Relaxed structures from a DFT study of an As vacancy near the interface of HfO2 on GaAs(110)

They can include metastable forms and reference structures, such as a clean host or a free molecule. Learned potentials proposed many of the starting structures, and made any amorphous part.

A periodic cell (As47Ga48H4Hf39O78, net moment 1 μB), relaxed in r2SCAN:
216
Lattice="11.3358 0 0 0 12.0234 0 -0.0142 0.5917 27.5038" pbc="T T T"
As 7.04 0.152 0
Ga 8.211 2.309 0.085
As 1.232 0.119 0.326
As 6.895 4.404 0.286
Ga 2.8 2.07 0.425
As 1.282 4.061 0.387
Ga 8.694 10.406 0.452
Ga 8.499 6.2 0.592
Ga 2.64 10.16 0.597
As 1.261 8.094 0.709
As 7.327 8.359 0.65
Ga 2.594 6.043 0.78
Ga 5.82 0.228 2.202
As 9.786 2.212 2.196
Ga 11.315 0.261 2.411
As 4.264 2.159 2.409
Ga 11.284 4.122 2.433
Ga 5.63 4.213 2.395
As 4.287 10.278 2.389
As 4.286 6.242 2.484
As 9.921 6.176 2.548
Ga 5.674 8.274 2.495
As 9.926 10.283 2.551
Ga 11.224 8.235 2.686
Ga 8.471 2.195 4.296
As 7.029 0.212 4.375
As 1.392 0.255 4.437
Ga 2.878 2.204 4.431
As 1.423 4.197 4.395
As 7.037 4.189 4.408
Ga 2.827 10.283 4.408
Ga 2.815 6.232 4.461
Ga 8.431 6.196 4.486
As 7.058 8.236 4.502
Ga 8.449 10.263 4.496
As 1.425 8.253 4.551
As 9.873 2.223 6.334
Ga 5.63 0.22 6.407
Ga 5.627 4.22 6.42
Ga 11.308 4.22 6.375
Ga 11.3 0.234 6.454
As 4.218 2.218 6.47
As 4.222 6.234 6.465
As 9.886 6.23 6.454
Ga 11.294 8.246 6.517
Ga 5.616 8.26 6.478
As 4.19 10.257 6.451
As 9.884 10.251 6.492
Ga 8.453 2.22 8.344
As 7.03 0.221 8.434
Ga 2.767 2.213 8.45
As 1.371 4.233 8.377
As 7.053 4.239 8.406
Ga 8.443 6.263 8.438
As 1.335 0.234 8.51
Ga 2.784 6.24 8.452
As 1.357 8.232 8.521
As 7.036 8.277 8.479
Ga 2.754 10.259 8.46
Ga 8.485 10.271 8.513
As 9.863 2.246 10.35
Ga 11.251 4.264 10.326
As 4.176 2.215 10.447
Ga 5.595 4.217 10.37
Ga 5.582 12.223 10.432
As 4.19 6.244 10.452
As 9.805 6.24 10.46
Ga 11.269 8.225 10.532
Ga 5.574 8.273 10.454
As 4.123 10.253 10.485
As 9.925 10.274 10.543
Ga 0.008 0.293 10.611
Ga 8.362 2.261 12.263
As 1.319 4.312 12.289
Ga 8.25 6.199 12.385
As 7.13 12.185 12.374
As 6.854 4.167 12.469
Ga 2.776 6.287 12.48
As 6.946 8.244 12.47
Ga 8.513 10.136 12.541
Ga 2.719 10.336 12.534
Ga 2.921 2.46 12.573
As 1.335 8.265 12.559
As 1.436 0.398 12.727
Ga 4.684 3.965 13.75
As 9.881 2.282 14.17
Ga 11.152 4.433 14.185
Ga 5.768 12.002 14.331
As 9.509 6.211 14.435
Ga 11.11 8.11 14.461
Ga 5.529 8.17 14.48
As 4.1 10.18 14.494
As 4.025 6.193 14.606
Ga 11.112 12.248 14.642
As 9.779 10.187 14.702
H 8.856 2.327 15.28
O 1.023 4.805 15.481
H 6.412 8.443 15.774
O 6.559 11.558 16.084
O 0.414 7.851 16.297
O 0.071 0.703 16.509
O 7.26 3.508 16.601
Hf 8.352 5.116 16.7
Hf 1.747 6.051 16.715
Hf 4.403 11.698 16.791
O 9.956 4.051 16.927
O 2.869 1.018 17.063
O 8.392 8.479 17.285
Hf 10.392 9.088 17.34
O 3.211 4.571 17.368
O 6.545 6.127 17.437
Hf 7.356 10.345 17.464
O 5.162 1.351 17.617
Hf 10.631 2.36 17.611
O 2.782 10.594 17.591
O 3.287 7.256 17.666
O 9.266 10.836 17.84
O 5.299 10.158 17.904
Hf 1.327 12.08 18.034
O 8.806 1.608 18.119
Hf 6.837 2.283 18.06
O 1.245 2.457 18.215
Hf 4.709 5.741 18.156
Hf 3.405 2.713 18.279
O 0.781 5.594 18.312
O 5.285 3.735 18.521
O 8.874 5.943 18.486
O 0.298 10.22 18.508
Hf 3.642 9.061 18.563
Hf 7.443 7.414 18.819
O 10.54 7.911 19.014
O 11.016 0.878 19.202
O 5.295 7.645 19.226
O 7.144 11.817 19.15
O 7.41 9.33 19.479
Hf 9.237 12.012 19.524
Hf 10.686 5.875 19.572
O 10.554 3.523 19.693
O 2.121 0.67 19.88
O 7.262 3.091 19.894
O 2.145 8.944 19.936
O 2.484 3.698 19.984
O 4.438 1.999 20.15
O 4.679 5.351 20.199
O 4.13 10.368 20.264
Hf 0.885 2.437 20.381
Hf 0.133 9.122 20.351
Hf 6.197 10.539 20.556
O 7.325 6.872 20.776
Hf 5.482 3.505 20.876
O 10.094 10.601 20.886
Hf 8.901 3.459 21.003
O 0.712 6.429 21.032
O 8.939 1.311 21.067
O 9.448 5.384 21.143
Hf 3.507 0.548 21.301
Hf 5.331 6.938 21.284
Hf 2.421 5.184 21.468
O 3.356 7.151 21.578
O 5.461 12.12 21.595
O 10.058 8.072 21.66
Hf 3.104 9.19 21.812
O 5.354 8.93 21.874
O 0.247 1.336 22.048
O 1.031 3.749 22.039
O 7.303 4.405 22.141
O 7.564 10.857 22.185
O 4.117 4.219 22.314
O 1.109 8.988 22.25
O 2.908 1.85 22.635
Hf 8.243 6.321 22.571
O 6.008 2.351 22.708
Hf 9.254 9.648 22.672
O 3.104 11.065 22.67
Hf 9.777 0.964 22.902
O 9.441 3.079 22.915
Hf 0.256 7.243 23.027
O 5.952 6.563 23.176
O 1.86 5.909 23.327
O 7.799 8.336 23.3
Hf 6.347 12.309 23.361
O 10.043 6.065 23.581
Hf 1.038 2.489 23.701
O 10.114 11.181 23.747
Hf 5.876 8.7 23.927
O 7.991 1.172 24.025
Hf 4.3 3.05 23.987
Hf 7.626 3.23 23.969
O 3.606 8.846 23.981
O 10.278 8.625 24.142
O 5.657 10.649 24.32
O 4.703 0.981 24.493
O 7.877 5.367 24.487
O 10.828 1.486 24.613
Hf 3.518 11.423 24.626
O 2.49 3.252 24.845
O 0.25 4.256 24.827
O 4.079 5.083 24.805
O 1.817 12.447 24.753
O 5.993 3.566 25.039
O 0.917 7.291 25.132
Hf 2.093 5.299 25.233
Hf 5.889 5.72 25.202
O 0.982 9.889 25.334
Hf 9.878 5.097 25.36
Hf 0.043 11.704 25.411
O 5.774 7.659 25.568
Hf 2.571 8.569 25.672
O 8.868 3.405 25.8
Hf 10.732 8.603 26.035
O 3.133 6.806 26.426
O 3.452 10.327 26.358
O 9.748 6.807 26.541
O 10.014 10.462 26.57
H 3.87 2.601 26.802
H 6.394 8.94 26.974

A periodic cell (As47Ga48H4Hf39O78, charge -2, net moment 1 μB), relaxed in r2SCAN:
216
Lattice="11.3358 0 0 0 12.0234 0 -0.0142 0.5917 27.5038" pbc="T T T"
Ga 8.22 2.314 0.061
As 1.23 0.112 0.331
As 6.892 4.402 0.267
Ga 2.797 2.063 0.417
As 1.282 4.056 0.377
Ga 8.701 10.396 0.438
Ga 8.502 6.191 0.575
As 7.325 8.351 0.643
Ga 2.643 10.154 0.589
As 1.263 8.086 0.71
Ga 2.596 6.036 0.774
Ga 5.819 0.217 2.195
As 9.775 2.204 2.188
Ga 11.302 0.248 2.41
As 4.258 2.148 2.396
Ga 11.28 4.111 2.426
Ga 5.627 4.204 2.383
As 4.28 10.267 2.387
As 4.274 6.229 2.488
As 9.911 6.164 2.541
Ga 5.666 8.261 2.49
As 9.913 10.268 2.549
Ga 11.219 8.222 2.686
Ga 8.457 2.182 4.295
As 1.373 0.236 4.431
As 7.012 0.197 4.372
Ga 2.863 2.186 4.415
As 1.402 4.178 4.398
As 7.014 4.174 4.407
Ga 2.815 10.265 4.413
Ga 2.795 6.213 4.469
Ga 8.415 6.179 4.484
As 7.037 8.216 4.499
Ga 8.43 10.245 4.499
As 1.405 8.236 4.561
As 9.846 2.201 6.334
Ga 5.61 0.2 6.416
As 4.188 2.193 6.447
Ga 5.596 4.199 6.43
Ga 11.277 4.2 6.387
Ga 11.275 0.207 6.454
As 4.177 6.211 6.481
As 9.855 6.208 6.455
Ga 5.588 8.225 6.481
Ga 11.266 8.228 6.535
As 4.17 10.233 6.455
As 9.85 10.227 6.499
As 6.997 0.189 8.44
Ga 2.729 2.192 8.425
Ga 8.42 2.191 8.354
As 1.331 4.208 8.386
As 7.005 4.2 8.423
As 1.291 0.203 8.5
Ga 2.727 6.227 8.485
Ga 8.421 6.209 8.462
As 6.998 8.223 8.476
Ga 2.728 10.242 8.476
Ga 8.426 10.226 8.523
As 1.3 8.235 8.551
As 4.105 2.18 10.401
As 9.824 2.207 10.352
Ga 5.516 4.181 10.396
Ga 11.284 4.185 10.406
As 4.145 6.221 10.466
As 9.825 6.191 10.464
Ga 5.518 8.261 10.45
As 4.092 10.249 10.493
Ga 5.57 12.241 10.472
Ga 11.196 8.224 10.582
As 9.752 10.246 10.604
Ga 11.219 12.22 10.568
Ga 8.27 2.219 12.236
As 1.416 4.095 12.35
As 6.88 4.219 12.413
Ga 8.247 6.237 12.358
As 6.892 8.26 12.449
Ga 2.78 6.13 12.536
As 6.769 0.341 12.61
Ga 2.954 2.077 12.614
As 1.305 8.139 12.582
Ga 2.675 10.224 12.57
Ga 8.236 10.309 12.617
As 1.273 12.233 12.62
As 9.835 2.245 14.145
Ga 4.801 1.304 14.235
Ga 11.155 4.377 14.159
Ga 5.196 3.859 14.282
As 9.479 6.143 14.426
Ga 11.028 8.083 14.451
Ga 5.468 8.218 14.452
As 4.041 10.214 14.531
As 4.077 6.138 14.616
Ga 11.04 12.195 14.6
As 9.666 10.17 14.714
H 8.818 2.282 15.264
O 0.986 4.845 15.468
H 6.456 8.387 15.672
O 0.402 7.871 16.269
O 0.087 0.666 16.472
O 7.252 3.42 16.625
Hf 8.333 5.036 16.71
Hf 1.764 6.072 16.678
Hf 4.518 11.872 16.716
O 6.718 12.166 16.676
O 2.881 1.111 16.944
O 9.965 4.016 16.921
O 8.415 8.509 17.284
Hf 10.405 9.105 17.324
O 3.202 4.595 17.359
O 6.556 6.113 17.402
Hf 7.373 10.482 17.539
Hf 10.654 2.319 17.561
O 5.353 10.097 17.645
O 2.865 10.698 17.592
O 3.293 7.296 17.652
Hf 6.861 2.005 17.946
O 9.326 10.825 17.913
O 4.978 1.304 18.042
Hf 1.412 12.117 17.967
O 8.882 1.543 18.137
Hf 4.707 5.747 18.114
O 1.245 2.473 18.181
Hf 3.401 2.733 18.305
O 0.781 5.621 18.277
O 5.28 3.75 18.538
O 8.879 5.936 18.465
Hf 3.719 9.122 18.476
O 0.363 10.212 18.493
Hf 7.456 7.438 18.74
O 10.557 7.916 19.004
O 11.097 0.873 19.206
O 5.321 7.652 19.189
O 7.215 11.832 19.28
Hf 10.698 5.881 19.542
O 7.373 9.357 19.453
Hf 9.342 12.007 19.554
O 10.563 3.519 19.68
O 2.21 0.745 19.822
O 7.284 2.955 19.812
O 2.216 8.985 19.912
O 2.444 3.747 19.957
O 4.639 5.393 20.177
O 4.248 10.368 20.198
O 4.401 2.116 20.313
Hf 0.199 9.114 20.307
Hf 0.888 2.455 20.356
Hf 6.276 10.557 20.64
O 7.357 6.905 20.732
Hf 5.557 3.577 20.778
Hf 8.89 3.427 20.938
O 10.163 10.584 20.904
O 0.744 6.439 21.007
O 8.999 1.304 21.088
O 9.466 5.363 21.113
Hf 5.365 6.967 21.235
Hf 3.542 0.589 21.297
Hf 2.472 5.195 21.447
O 3.395 7.175 21.592
O 5.479 12.129 21.648
O 10.084 8.058 21.653
Hf 3.147 9.207 21.761
O 5.386 8.944 21.883
O 0.287 1.343 22.045
O 1.071 3.757 22.038
O 7.304 4.409 22.053
O 1.153 8.986 22.225
O 4.161 4.226 22.288
O 7.623 10.875 22.251
Hf 8.284 6.329 22.509
O 3.13 11.069 22.639
O 2.932 1.848 22.678
O 6.076 2.351 22.739
Hf 9.318 9.649 22.673
Hf 9.817 0.987 22.922
O 9.446 3.097 22.884
Hf 0.294 7.245 22.997
O 5.989 6.577 23.139
O 1.892 5.917 23.312
O 7.843 8.342 23.284
Hf 6.387 12.333 23.403
O 10.075 6.075 23.553
Hf 1.088 2.504 23.681
O 10.167 11.195 23.752
Hf 7.64 3.238 23.925
Hf 5.923 8.703 23.915
Hf 4.333 3.06 23.95
O 3.636 8.887 23.99
O 8.044 1.186 24.061
O 10.323 8.629 24.134
O 5.697 10.646 24.338
O 7.905 5.358 24.424
O 4.726 0.977 24.501
O 10.883 1.506 24.618
Hf 3.559 11.396 24.602
O 2.53 3.267 24.844
O 0.281 4.269 24.814
O 4.106 5.106 24.773
O 1.857 12.412 24.768
O 6.019 3.582 25.029
O 0.944 7.288 25.126
Hf 2.121 5.308 25.215
Hf 5.922 5.721 25.152
Hf 9.901 5.1 25.325
O 0.999 9.879 25.348
Hf 0.08 11.709 25.41
O 5.81 7.655 25.55
Hf 2.594 8.569 25.662
O 8.89 3.422 25.796
Hf 10.754 8.599 26.03
O 3.154 6.808 26.428
O 3.466 10.325 26.361
O 9.754 6.802 26.521
O 10.024 10.451 26.565
H 3.865 2.581 26.798
H 6.391 8.932 26.968
As 7.035 0.74 27.494

A periodic cell (As47Ga48H4Hf39O78, charge -1), relaxed in r2SCAN:
216
Lattice="11.3358 0 0 0 12.0234 0 -0.0142 0.5917 27.5038" pbc="T T T"
Ga 8.217 2.302 0.064
As 1.235 0.109 0.327
As 6.897 4.394 0.274
Ga 2.804 2.058 0.413
As 1.292 4.051 0.385
Ga 8.7 10.392 0.444
Ga 8.504 6.185 0.584
As 7.33 8.345 0.647
Ga 2.643 10.149 0.595
As 1.268 8.081 0.715
Ga 2.603 6.032 0.78
Ga 5.826 0.216 2.186
As 9.786 2.204 2.183
Ga 11.312 0.251 2.405
As 4.27 2.149 2.389
Ga 11.287 4.113 2.427
Ga 5.635 4.205 2.388
As 4.289 10.267 2.386
As 4.287 6.23 2.491
As 9.92 6.166 2.547
Ga 5.675 8.262 2.492
As 9.926 10.27 2.546
Ga 11.227 8.223 2.689
Ga 8.47 2.19 4.284
As 1.391 0.243 4.423
As 7.032 0.202 4.355
Ga 2.875 2.196 4.4
As 1.417 4.188 4.396
As 7.03 4.182 4.411
Ga 2.829 10.269 4.41
Ga 2.811 6.22 4.469
Ga 8.427 6.186 4.486
As 7.053 8.224 4.5
Ga 8.446 10.249 4.49
As 1.421 8.241 4.56
As 9.868 2.218 6.318
Ga 5.63 0.21 6.383
Ga 11.291 0.221 6.436
As 4.216 2.208 6.425
Ga 5.618 4.217 6.432
Ga 11.295 4.219 6.379
As 4.201 6.227 6.482
As 9.872 6.223 6.46
Ga 5.612 8.236 6.481
Ga 11.288 8.236 6.531
As 4.192 10.243 6.451
As 9.875 10.236 6.486
Ga 8.447 2.227 8.329
As 7.044 0.204 8.388
Ga 2.74 2.218 8.374
As 1.365 4.242 8.375
As 7.026 4.225 8.435
As 1.318 0.222 8.477
Ga 8.457 6.225 8.476
Ga 2.766 6.252 8.486
As 1.33 8.248 8.55
As 7.021 8.235 8.486
Ga 8.454 10.228 8.497
Ga 2.751 10.256 8.464
As 4.148 2.207 10.335
As 9.876 2.261 10.312
Ga 0.014 4.226 10.405
Ga 5.553 4.22 10.42
Ga 5.601 12.245 10.377
Ga 11.22 0.229 10.509
As 9.858 6.216 10.495
As 4.173 6.25 10.486
Ga 5.543 8.288 10.459
As 4.103 10.274 10.494
Ga 11.251 8.24 10.59
As 9.799 10.256 10.569
Ga 8.344 2.32 12.187
As 6.943 0.355 12.443
Ga 2.861 2.041 12.436
As 1.486 4.149 12.379
Ga 8.259 6.237 12.386
As 6.871 4.229 12.472
As 6.923 8.293 12.465
Ga 2.888 6.182 12.607
As 1.355 8.16 12.616
Ga 2.645 10.289 12.554
Ga 8.334 10.278 12.584
As 1.2 12.247 12.598
Ga 4.837 0.986 13.655
As 9.845 2.268 14.133
Ga 11.182 4.378 14.173
As 9.508 6.149 14.44
As 4.174 10.61 14.404
Ga 5.307 3.756 14.516
Ga 11.057 8.09 14.468
Ga 5.52 8.431 14.478
Ga 11.007 12.212 14.632
As 4.166 6.28 14.699
As 9.676 10.168 14.714
H 8.798 2.345 15.219
O 1.023 4.843 15.466
H 6.475 8.787 15.724
O 0.406 7.872 16.288
O 0.062 0.666 16.485
O 7.226 3.419 16.606
O 6.618 12.085 16.615
Hf 8.325 5.038 16.715
Hf 1.756 6.068 16.709
Hf 4.471 11.772 16.835
O 9.947 4 16.907
O 2.864 1.054 16.961
O 8.415 8.468 17.282
Hf 10.39 9.084 17.344
O 3.19 4.58 17.366
O 6.549 6.119 17.4
Hf 7.352 10.432 17.491
Hf 10.633 2.317 17.59
O 2.839 10.64 17.623
O 3.26 7.264 17.718
O 5.315 10.095 17.774
O 9.288 10.81 17.885
O 4.964 1.304 18.018
Hf 6.836 2.02 17.966
Hf 1.373 12.093 17.991
O 8.848 1.528 18.115
Hf 4.706 5.725 18.121
O 1.235 2.442 18.192
Hf 3.379 2.72 18.313
O 0.746 5.591 18.277
O 5.275 3.726 18.524
O 8.865 5.91 18.477
O 0.33 10.207 18.511
Hf 3.679 9.069 18.557
Hf 7.45 7.422 18.766
O 10.539 7.901 19.02
O 11.061 0.855 19.21
O 5.315 7.638 19.204
O 7.182 11.823 19.25
O 7.385 9.347 19.444
Hf 9.297 11.983 19.546
Hf 10.684 5.87 19.563
O 10.544 3.496 19.677
O 2.179 0.71 19.838
O 7.266 2.943 19.812
O 2.176 8.968 19.948
O 2.424 3.734 19.962
O 4.654 5.367 20.177
O 4.199 10.351 20.247
O 4.373 2.097 20.3
Hf 0.165 9.104 20.339
Hf 0.872 2.434 20.371
Hf 6.249 10.536 20.619
O 7.347 6.893 20.749
Hf 5.537 3.549 20.802
Hf 8.874 3.413 20.946
O 10.129 10.574 20.908
O 0.727 6.428 21.019
O 8.98 1.288 21.078
O 9.454 5.345 21.125
Hf 3.522 0.566 21.308
Hf 5.35 6.941 21.256
Hf 2.446 5.179 21.459
O 3.378 7.155 21.585
O 5.468 12.119 21.627
O 10.067 8.047 21.665
Hf 3.126 9.19 21.808
O 5.376 8.922 21.886
O 1.049 3.739 22.045
O 0.273 1.323 22.051
O 7.29 4.394 22.059
O 7.593 10.851 22.232
O 4.142 4.217 22.292
O 1.127 8.976 22.252
Hf 8.269 6.313 22.527
O 2.917 1.836 22.68
O 6.051 2.341 22.73
Hf 9.29 9.634 22.685
O 3.118 11.059 22.668
Hf 9.799 0.967 22.917
O 9.43 3.076 22.882
Hf 0.276 7.231 23.017
O 5.975 6.558 23.153
O 1.874 5.902 23.321
O 7.826 8.324 23.297
Hf 6.366 12.316 23.388
O 10.06 6.058 23.564
Hf 1.07 2.484 23.697
O 10.142 11.178 23.756
Hf 7.626 3.221 23.934
Hf 5.906 8.691 23.924
O 8.02 1.167 24.048
Hf 4.317 3.052 23.959
O 3.624 8.847 23.989
O 10.303 8.614 24.147
O 5.673 10.638 24.332
O 7.891 5.342 24.434
O 4.719 0.976 24.506
O 10.856 1.489 24.618
Hf 3.542 11.41 24.623
O 2.514 3.256 24.849
O 0.265 4.255 24.827
O 4.094 5.093 24.781
O 1.836 12.423 24.772
O 6.005 3.568 25.032
O 0.934 7.28 25.134
Hf 2.109 5.296 25.227
Hf 5.908 5.71 25.168
Hf 9.886 5.086 25.337
O 0.992 9.874 25.348
Hf 0.061 11.697 25.414
O 5.8 7.645 25.56
Hf 2.586 8.56 25.67
O 8.877 3.402 25.793
Hf 10.748 8.589 26.04
O 3.149 6.799 26.431
O 3.462 10.317 26.363
O 9.753 6.79 26.531
O 10.022 10.445 26.572
H 3.871 2.577 26.792
H 6.394 8.925 26.973
As 7.035 0.731 27.49

A periodic cell (As47Ga48H4Hf39O78, charge +1), relaxed in r2SCAN:
216
Lattice="11.3358 0 0 0 12.0234 0 -0.0142 0.5917 27.5038" pbc="T T T"
Ga 8.201 2.29 0.095
As 1.229 0.12 0.299
As 6.893 4.391 0.287
Ga 2.809 2.064 0.425
As 1.301 4.06 0.426
Ga 8.677 10.395 0.466
Ga 8.496 6.184 0.614
Ga 2.634 10.163 0.583
As 1.254 8.102 0.707
As 7.324 8.337 0.65
Ga 2.596 6.056 0.793
Ga 5.828 0.204 2.198
As 9.799 2.194 2.195
Ga 11.332 0.243 2.397
As 4.28 2.137 2.404
Ga 5.639 4.193 2.403
As 4.294 10.257 2.375
Ga 11.293 4.103 2.457
As 4.297 6.225 2.495
Ga 5.684 8.255 2.501
As 9.938 10.266 2.55
As 9.936 6.157 2.558
Ga 11.236 8.22 2.695
Ga 8.491 2.173 4.295
As 1.418 0.223 4.422
As 7.058 0.184 4.359
Ga 2.9 2.174 4.425
As 1.448 4.168 4.415
As 7.056 4.166 4.417
Ga 2.856 10.252 4.404
Ga 2.838 6.202 4.478
Ga 8.452 6.17 4.494
As 7.083 8.209 4.503
Ga 8.474 10.235 4.498
As 1.452 8.223 4.555
As 9.911 2.192 6.329
Ga -0.001 0.197 6.436
Ga 5.672 0.181 6.384
Ga 0.003 4.189 6.397
Ga 5.658 4.188 6.435
As 4.239 10.215 6.444
As 4.26 2.178 6.456
As 4.25 6.2 6.489
As 9.919 6.195 6.46
Ga -0.003 8.209 6.525
Ga 5.659 8.211 6.487
As 9.925 10.209 6.486
Ga 8.504 2.189 8.338
Ga 2.804 2.177 8.419
As 1.428 4.201 8.399
As 7.084 4.189 8.439
As 7.117 12.184 8.381
As 1.381 0.187 8.48
Ga 2.823 6.215 8.487
Ga 8.512 6.189 8.461
As 1.402 8.212 8.535
As 7.087 8.204 8.494
Ga 2.814 10.225 8.45
Ga 8.535 10.189 8.502
As 9.949 2.202 10.329
As 4.234 2.152 10.401
Ga 0.1 4.156 10.43
Ga 5.582 4.195 10.385
Ga 5.696 12.195 10.358
As 4.248 6.231 10.498
As 9.956 6.161 10.462
Ga 5.624 8.269 10.462
As 4.173 10.241 10.487
Ga 11.322 12.21 10.52
Ga 0.014 8.178 10.566
As 9.917 10.198 10.565
Ga 8.476 2.213 12.241
Ga 8.388 6.267 12.332
As 1.595 4.078 12.418
As 7.056 4.186 12.354
As 7.079 12.261 12.425
Ga 3.01 1.986 12.538
As 7.01 8.275 12.477
Ga 2.687 10.2 12.509
Ga 2.982 6.109 12.607
As 1.458 8.079 12.595
Ga 8.488 10.215 12.578
As 1.317 12.215 12.626
Ga 4.947 0.532 13.578
As 9.957 2.29 14.176
Ga 11.291 4.419 14.177
As 9.68 6.255 14.364
Ga 11.189 8.2 14.437
As 4.136 10.384 14.436
Ga 6.014 4.611 14.477
Ga 5.638 8.405 14.506
As 4.292 6.255 14.75
As 9.807 10.194 14.698
Ga 11.13 12.24 14.656
H 8.912 2.304 15.265
O 1.066 4.941 15.505
O 7.12 4.024 15.931
H 6.458 8.553 15.857
O 6.494 11.229 16.079
O 0.403 7.967 16.31
O 0.163 0.77 16.484
Hf 8.417 5.495 16.628
Hf 1.585 6.183 16.848
Hf 4.65 11.7 16.837
O 9.557 3.992 16.972
O 5.76 1.318 17.222
O 3.178 1.136 17.338
O 8.459 8.407 17.322
O 6.563 6.236 17.371
Hf 10.404 9.18 17.369
Hf 7.359 10.257 17.49
O 2.82 10.676 17.535
Hf 10.57 2.416 17.632
Hf 6.897 2.735 17.636
O 2.945 4.828 17.618
O 3.198 7.409 17.592
O 5.146 3.808 17.845
O 9.251 10.868 17.798
Hf 4.656 5.868 18.012
Hf 1.409 12.186 18.016
O 8.715 1.667 18.052
O 5.306 10.189 18.093
O 1.22 2.494 18.194
O 0.418 5.586 18.238
Hf 3.297 2.941 18.36
O 8.846 6.034 18.543
O 0.319 10.351 18.531
Hf 3.559 9.145 18.573
Hf 7.363 7.405 18.911
O 10.962 0.946 19.143
O 10.606 8.035 19.059
O 5.2 7.615 19.23
O 7.157 11.685 19.211
Hf 9.143 12.086 19.456
O 7.422 9.258 19.551
O 7.146 3.287 19.665
O 10.478 3.506 19.683
Hf 10.591 6.052 19.689
O 2.024 0.687 19.941
O 4.402 2.109 20.015
O 4.914 5.191 19.99
O 2.096 8.971 19.953
O 2.34 3.75 20.055
O 4.051 10.409 20.311
Hf 0.786 2.429 20.41
Hf 0.108 9.302 20.386
Hf 6.139 10.494 20.531
O 7.239 6.842 20.831
Hf 8.795 3.468 20.908
O 10.007 10.72 20.915
O 8.804 1.353 21.018
Hf 5.54 3.438 20.977
O 0.671 6.405 21.107
O 9.367 5.378 21.17
Hf 3.497 0.57 21.262
Hf 5.219 6.759 21.277
O 3.274 7.072 21.488
O 5.461 12.162 21.522
Hf 2.273 5.158 21.566
O 10.054 8.126 21.625
O 5.282 8.821 21.831
Hf 3.089 9.175 21.816
O 0.184 1.305 22.052
O 0.909 3.717 22.109
O 7.227 4.358 22.124
O 7.465 10.806 22.225
O 4.138 4.321 22.265
O 1.082 9.019 22.266
O 2.909 1.893 22.584
Hf 8.159 6.295 22.605
O 3.078 11.088 22.646
O 5.942 2.325 22.716
Hf 9.178 9.647 22.668
Hf 9.7 0.946 22.835
O 9.353 3.056 22.844
Hf 0.203 7.292 23.059
O 5.894 6.522 23.188
O 7.755 8.297 23.298
Hf 6.279 12.272 23.34
O 1.787 5.925 23.395
O 9.993 6.085 23.587
Hf 0.964 2.447 23.741
O 10.034 11.177 23.737
Hf 5.816 8.671 23.88
O 3.54 8.787 23.94
O 7.924 1.135 24.001
Hf 4.244 3.072 23.974
Hf 7.611 3.191 23.994
O 10.219 8.641 24.151
O 5.541 10.626 24.273
O 4.64 0.993 24.488
O 7.825 5.345 24.488
O 10.716 1.477 24.589
Hf 3.438 11.458 24.608
O 1.725 12.49 24.69
O 2.437 3.246 24.835
O 4.021 5.069 24.815
O 0.19 4.243 24.877
O 5.944 3.561 25.012
Hf 5.833 5.712 25.211
O 0.861 7.316 25.16
Hf 2.038 5.281 25.285
O 0.946 9.909 25.319
Hf 9.823 5.107 25.36
Hf 11.296 11.698 25.385
O 5.723 7.659 25.545
Hf 2.538 8.57 25.661
O 8.825 3.387 25.78
Hf 10.699 8.606 26.046
O 3.416 10.334 26.322
O 3.099 6.809 26.424
O 9.725 6.805 26.549
O 9.986 10.473 26.572
H 3.862 2.621 26.785
H 6.395 8.889 26.969
As 7.018 0.727 27.499
